First-principles data

Calculations on amorphous GeNbTiOx (Ge:Nb:Ti = 69:26:5) with r2SCAN with HSE06's shift (remark: a learned potential made the glass) yield a calculated band gap energy by the Tauc method of 4.633 eV and a refractive index (633 nm) of 1.825. Calculations on amorphous TiHfNbSiOx (Ti:Hf:Nb:Si = 64:14:13:9) with r2SCAN with HSE06's shift (remark: a learned potential made the glass) yield a calculated band gap energy by the Tauc method of 4.150 eV and a refractive index (633 nm) of 2.252. With r2SCAN with HSE06's shift, we obtain for amorphous Si74B17Ge9 oxide (remark: a learned potential made the glass) a calculated band gap energy by the Tauc method of 6.123 eV and a refractive index (633 nm) of 1.474. With r2SCAN with HSE06's shift, we obtain for amorphous Sn48In32W20 oxide (remark: a learned potential made the glass) a calculated band gap energy by the Tauc method of 3.291 eV and a refractive index (633 nm) of 2.071. Calculations on amorphous Ge25Sb9Se61Te5 with r2SCAN with HSE06's shift (remark: a learned potential made the glass; this method failed a lab check: Tauc gap, between like materials) yield a calculated band gap energy by the Tauc method of 1.573 eV. Calculations on amorphous InWAlHfOx (In:W:Al:Hf = 60:18:11:11) with r2SCAN with HSE06's shift (remark: a learned potential made the glass) yield a calculated band gap energy by the Tauc method of 3.620 eV and a refractive index (633 nm) of 2.044. Calculations on amorphous HfTiAlScOx (Hf:Ti:Al:Sc = 49:26:18:7) with r2SCAN with HSE06's shift (remark: a learned potential made the glass) yield a calculated band gap energy by the Tauc method of 4.303 eV and a refractive index (633 nm) of 2.123. With r2SCAN with HSE06's shift, we obtain for amorphous Ge–Te–Se (15 at.% Ge, 17 at.% Te and 68 at.% Se) (remark: a learned potential made the glass; this method failed a lab check: Tauc gap, between like materials) a calculated band gap energy by the Tauc method of 1.354 eV. Calculations on amorphous SiAlOx (Si:Al = 65:35) with r2SCAN with HSE06's shift (remark: a learned potential made the glass) yield a calculated band gap energy by the Tauc method of 6.469 eV and a refractive index (633 nm) of 1.509. With r2SCAN with HSE06's shift, we obtain for amorphous Ge49Sb15S36 (remark: a learned potential made the glass; this method failed a lab check: Tauc gap, between like materials) a calculated band gap energy by the Tauc method of 0.596 eV. With r2SCAN with HSE06's shift, we obtain for amorphous Al-Hf-O-N (cation ratio Al:Hf = 56:44, N/(N+O) = 0.45) (remark: a learned potential made the glass) a calculated band gap energy by the Tauc method of 3.842 eV and a refractive index (633 nm) of 2.159. With r2SCAN with HSE06's shift, we obtain for amorphous HfLaTiOx (Hf:La:Ti = 60:26:14) (remark: a learned potential made the glass) a calculated band gap energy by the Tauc method of 4.451 eV and a refractive index (633 nm) of 2.118. With r2SCAN with HSE06's shift, we obtain for amorphous SiNaAlOx (Si:Na:Al = 62:25:13) (remark: a learned potential made the glass) a calculated band gap energy by the Tauc method of 6.236 eV and a refractive index (633 nm) of 1.507. With r2SCAN with HSE06's shift, we obtain for amorphous Ge31Sb27Te25S17 (remark: a learned potential made the glass; this method failed a lab check: Tauc gap, between like materials) a calculated band gap energy by the Tauc method of 0.401 eV. Calculations on amorphous Si-Al-O-N (cation ratio Si:Al = 75:25, N/(N+O) = 0.05) with r2SCAN with HSE06's shift (remark: a learned potential made the glass) yield a calculated band gap energy by the Tauc method of 6.258 eV and a refractive index (633 nm) of 1.536. With r2SCAN with HSE06's shift, we obtain for amorphous SiKOx (Si:K = 77:23) (remark: a learned potential made the glass) a calculated band gap energy by the Tauc method of 6.457 eV and a refractive index (633 nm) of 1.478.